Computed values

At the r²SCAN+rVV10 level, atomic Cl adsorbed on α-cristobalite SiO2(101) with 4.9 Si-H per nm² (θ = 0.61 nm⁻²) (remark: not checked against measurements; at best metastable, as a reacted form is lower in r2SCAN+rVV10) shows an adsorption energy E_ads (negative = exothermic) of -0.61 eV and an E_ads (vs. ½ Cl2) of 0.69 eV.
At the optB88-vdW//rev-vdW-DF2 level, TaCp(CO)4 adsorbed on Al-terminated Al3Ta(110) precovered with 17.2 Al per nm² (surface cell area 1.86 nm²) (remark: the same calculation in rev-vdW-DF2 missed its lab check on clean surfaces) shows an E_ads (negative if bound) of -0.68 eV and a change in adsorbate binding energy from the clean surface (positive = weakened, negative = strengthened) of 0.21 eV.
At the rev-vdW-DF2//r²SCAN+rVV10 level, SiH2I2 on the Si(100)-(2×1):H surface, one H on every dimer atom (coverage 0.85 × 10¹⁴ cm⁻², molecular state) (remark: not checked against measurements) shows an adsorption energy E_ads (negative = exothermic) of -0.38 eV.
At the HSE06-D3//r²SCAN+rVV10 level, adsorbed SOCl2 on the hydroxylated (-111) surface of monoclinic HfO2, with 2.3 terminal and 2.3 bridging OH groups per nm² (coverage 0.76 × 10¹⁴ cm⁻², molecular state) (remark: not checked against measurements; partly dissociated, with a bond stretched by over 18%; at best metastable, as a reacted form is lower in r2SCAN+rVV10) shows an adsorption energy E_ads (negative = exothermic) of -1.66 eV.
At the RPBE//rev-vdW-DF2 level, HI on O-precovered Mo(110) (10.7 O/nm²) (surface cell area 1.12 nm²) (remark: the same calculation in rev-vdW-DF2 missed its lab check on clean surfaces; the layer has a lower arrangement that the search missed) shows an E_ads (negative if bound) of -0.23 eV.
At the vdW-DF2 level, NH3 on clean Au(111) (coverage 0.86 × 10¹⁴ cm⁻², molecular state) (remark: the same calculation in r2SCAN+rVV10 missed its lab check; the real surface's reconstruction is left out) shows an adsorption energy E_ads (negative = exothermic) of -0.46 eV.
At the ωB97M-V//r²SCAN+rVV10 level, NH2 adsorbed on bare α-Al2O3(0001) (coverage 0.73 per nm², intact) (remark: not checked against measurements) shows an adsorption energy E_ads (negative = exothermic) of -1.45 eV.
According to RPA@PBEsol//r²SCAN+rVV10, AlCl3 on the Ge(100)-(2×1):H surface, one H on every dimer atom (coverage 0.78 × 10¹⁴ cm⁻², molecular state) (remark: not checked against measurements; counts from the monomer, though the vapour can be largely dimers) has an adsorption energy E_ads (negative = exothermic) of -0.75 eV.